## Ca3SeC3 in P-6m2, No. 187, (0001) plane strained biaxially by +2%, remaining dimensions unchanged
HSE06 results
average nearest-neighbor distance: 2.151 Å
shortest bond length from C to its first coordination sphere: 1.328 Å
longest C bond length in the first coordination shell: 1.328 Å

## Mo3WSe8 in P-6m2, No. 187, -1.5% strain applied along the [11-20] axis
HSE06+D3(BJ) results
mean atomic volume: 18.7 Å³ per atom

## AuRb2I in R3m, No. 160
HSE06 results
ΔE_f: -0.93 eV/atom

## Rb2In2As2O in C2/m
HSE06 results
average distance from Rb to its 2 nearest neighbors: 3.115 Å